Calculated properties

crystal & space group & functional & density of states within about 0.2 eV of the Fermi energy [states/eV per atom] & modulus of rigidity (Hill average) [GPa] & Hill Young's modulus E$_H$ [GPa] & polarization-averaged intraband plasma energy [eV] & direction-averaged ρλ [10⁻¹⁶ Ω m²] & polycrystalline Poisson's ratio ν (Hill average) \\
\hline
orthorhombic HfMo$_4$Ta & Cmmm & PBEsol & 0.512 & 107.1 & 278.2 & 6.580 & 8.740 & 0.298 \\